Simulation summary

[PBE+D3(BJ)] SnSeS (P3m1, no. 156): theoretical smallest direct gap = 0.894 eV
[r2SCAN] Ga2Si2O7 (Fd-3m, no. 227), at 6 gigapascals: volume = 8.4 Å³ per atom
[HSE06] MgSc2C2 (magnesium scandium carbide) (P-6m2, no. 187), under biaxial strain of +0.5% in the (0001) plane: theoretical smallest direct gap = 0.733 eV
[PBE] Li4Mg2PbSn (R-3m), +3% uniaxial strain along [0001], other dimensions held: mean distance to the nearest neighbour = 2.928 Å, shortest distance from Li to its first shell of neighbours = 2.918 Å, longest distance from Li to its first shell of neighbours = 3.052 Å
[PBEsol] TiNb (Cmmm), +3% biaxial strain in the (010) plane: density of states within about 0.2 eV of the Fermi level = 1.844 states/eV per atom, mean Fermi velocity = 3.384 10⁵ m/s, energy relative to the unstrained cell = 15.99 meV/atom, mean in-plane stress, positive in tension = 4.656 GPa
[CHGNet 0.3.0 (machine-learned potential)] Cu3TeS3Cl (R3m, no. 160), under biaxial strain of -1.6% in the (10-10) plane: energy relative to the unstrained cell = 0.896 meV/atom, mean in-plane stress, positive in tension = -0.489 GPa
[PBEsol] ScAl7N8 (scandium aluminum nitride) (Cm, no. 8): mean distance from the Sc site to its 4 nearest neighbours = 2.048 Å
[PBE0] Hg5Se2Te3 (R3m): theoretical band gap = 0.17 eV
[r2SCAN] Hf3Zr2O10 (I4/mmm), +3% biaxial strain in the (001) plane (remark: doubtful: two programs disagree under PBEsol): energy relative to the unstrained cell = 37.06 meV/atom
[PBE+D3(BJ)] SnSe2 (tin selenide) (P63mc, no. 186), cell parameters taken from SnS2: shear modulus (Hill average) = 29.62 GPa, Young's modulus (Hill average) = 77.45 GPa, elastic constant C11 = 137.9 GPa, elastic constant C12 = 57.33 GPa, elastic constant C13 = 41.09 GPa, elastic constant C33 = 78.70 GPa
[PBEsol] Pd3Cd3Sb2 (Pm), +2% biaxial strain in the (010) plane: density of states at the Fermi level = 0.425 states/eV per atom, energy relative to the unstrained cell = 2.875 meV/atom, mean in-plane stress, positive in tension = 1.072 GPa
[r2SCAN] 2H-SiC: theoretical smallest direct gap = 4.395 eV [measured: SiC (3C, F-43m): smallest direct gap 6.0 eV (298 K)]